formula	space group	case	method	remark	result
MgO	Fm-3m	Hg on Mg's site, net spin 0 μB at charge 0 and 1 μB at charge -1	r2SCAN meta-GGA	such barriers missed their lab check, and real ones can be far lower	classical capture barrier from the configuration-coordinate curves (electron capture at charge 0) 0.01 eV; Marcus capture barrier (electron capture at charge 0) 0.02 eV
orthorhombic HfSi₂	#63	freestanding 1.89-nm-thick (110)-oriented thin film, 32 atomic layers, symmetric Si termination, as-cut d12 = 0.38 Å to the subsurface Si layer, T = 300 K, I ∥ [1-10]	r2SCAN meta-GGA	not checked against measurements	ballistic conductance per width 4.26 G₀/nm; ballistic conductance per cross-sectional area 0.174 ×10¹⁵ S/m²; ratio to the bulk's ballistic conductance per area 0.719; ratio to the bulk's conductivity (at the same constant relaxation time) 0.425
NH₂/NH-terminated β-Si₃N₄(0001) (6.0 and 6.0 nm⁻², respectively)	-	etch step (*N)2(*NH)SiF + HF(g) + iPrOH(g) → (*N)2SiF2···*NH2 + CH3(CH(CH3)(OH))(g) (HF adding across the Si-N back bond (to *NH), with iPrOH as the proton's relay), surface area of 1.50 nm² per cell	RPBE//r²SCAN+rVV10	not checked against measurements	co-adsorption energy of both molecules before reaction (negative if bound) -0.34 eV; reaction energy (from the separated reactants to the separated products) 0.68 eV; reaction energy (from the separated reactants to the adsorbed products, before desorption) 0.59 eV; desorption energy of the gaseous product 0.09 eV
amorphous In-Ga-Zn-O (In:Ga:Zn = 3:1:1)	-	O atom (bonded to 2 In and 1 Ga; 2.49 Å from the defect) at interstitial H (charge -1; as H on metal; nearest metals Zn at 1.6 Å, Ga at 1.8 Å, In at 3.1 Å, In at 3.3 Å and In at 3.3 Å)	LAK on r²SCAN geometries	such values missed their lab check; a learned potential made the glass; usually not the lowest form at this charge	quadrupole coupling C_Q of ¹⁷O 5.79 MHz
Ga-Zn-O in the amorphous phase (Ga:Zn at. ratio 2:1)	-	H on metal at an O vacancy holding one H (charge +1)	LAK on r²SCAN geometries	such values missed their lab check, which had only other elements; a learned potential made the glass; some sites include a lasting rearrangement of the glass	size of the quadrupole coupling C_Q of ²H (mean over the 11 sites where it's bonded to 1 Ga and 1 Zn) 0.077 MHz
In-Zn-O in the amorphous phase (In:Zn at. ratio 1:3)	-	O atom (bonded to 1 In and 3 Zn; 2.90 Å from the defect) at an O vacancy with one H 3.4 Å away (charge -1; as H on metal; the missing O was bonded to 4 Zn; the metals nearest to the vacant site are In at 1.8 Å, Zn at 1.9 Å, Zn at 1.9 Å, Zn at 2.7 Å and Zn at 3.1 Å)	r2SCAN meta-GGA	not checked against measurements; a learned potential made the glass; it may ionize in a larger cell; metals trap two of the electrons, and in HSE06 such forms are almost never as stable as charge +1; without the cell's charged background, about 0.2 eV higher per unit of positive charge; with the core hole its sign may differ	initial-state O 1s binding-energy shift (relative to its element's mean in the defect-free film) 0.05 eV; initial-state O 1s binding-energy shift (relative to the same atom without the defect) 0.10 eV
the reaction Co(CH2CHCH2)(CO)3* → Co(CO)3* + CH2CHCH2* on Co/Si-terminated CoSi2(110)	-	-	harmonic transition-state theory on r²SCAN+rVV10//rev-vdW-DF2	the same calculation in rev-vdW-DF2 missed its lab check on barriers; an adsorbed state has a lower form, perhaps behind a barrier; the path may rise further; only an estimate, as no saddle converged; further bonds break past the saddle	log10 of the forward rate constant in s⁻¹ (200 °C) 10.8; log10 of the forward rate constant in s⁻¹ (300 °C) 11.0; log10 of the forward rate constant in s⁻¹ (400 °C) 11.2
wurtzite AlN	-	V_Al-Ge_Al, charge +1, spin 3/2, about Cs symmetry, nucleus: Al with 4 N at 1.87 to 1.88 Å, 1.88 Å from the atom with the most spin, mean of 2 alike	DD-PBE0 on HSE06 geometries	the isotropic part lacks core polarization	isotropic ²⁷Al hyperfine coupling a -9.37 MHz; axial ²⁷Al hyperfine coupling b (A∥ = a + 2b) 0.43 MHz
anatase TiO2	I41/amd	Cr on Ti's site, charge +2, spin 1, about Cs symmetry, nucleus: O with 1 Cr at 1.87 Å and 2 Ti at 2.00 to 2.01 Å, 1.87 Å from the atom with the most spin, mean of 2 alike	HSE06 hybrid DFT	a lower, rearranged state exists; the ground state is unsure	principal ¹⁷O hyperfine value (smallest in size) -2.84 MHz; principal ¹⁷O hyperfine value (middle in size) 2.91 MHz; principal ¹⁷O hyperfine value (largest in size) -15.6 MHz; core-polarization part of the isotropic ¹⁷O hyperfine coupling 4.84 MHz
4H-SiC(11-20) with 11.2 Cl per nm² adsorbed onto the initially bare surface	-	reaction 1/2 Cl2(g) → Cl(surface), surface area of 1.07 nm² per cell	r²SCAN+rVV10	this method missed its lab check on metals; a rebuilt layer, which a real surface needn't reach	mean reaction energy (from zero up to this coverage) -2.03 eV; mean reaction energy (from 7.5 per nm² up to this coverage) -1.24 eV
hydroxylated (-111) face of monoclinic-phase HfO₂ with singly coordinated OH at 2.3 nm⁻² and bridging OH at 2.3 nm⁻²	-	band of the skeletal bend at C bonded to C and three F (mixed with the antisymmetric C-F stretch of CF bonded to C and two F; skeletal bend at C bonded to C and two O; the 2nd highest in wavenumber of 4 such; one mode per cell) at the reacting site after the step OH* + CF3COOH → O2CCF3* + H2O, in-plane cell area of 1.3 nm²	r²SCAN+rVV10	the product may have lower forms	share of the named motion in the band 41 %
Mo	#229	ordered substitutional alloy with V occupying 1/16 of the Mo sites, neutral Mo₁₅V supercell, space group Pm-3m, uniaxial tension along [100], transverse stresses relaxed	r2SCAN meta-GGA	-	transverse strain (along [010], at 1% tensile strain) -0.2 %; transverse strain (along [010], at 2.5% tensile strain) -0.6 %; transverse strain (along [010], at 5% tensile strain) -1.2 %; transverse strain (along [010], at 7.5% tensile strain) -1.8 %; transverse strain (along [010], at 10% tensile strain) -2.4 %; transverse strain (along [010], at 12.5% tensile strain) -3.2 %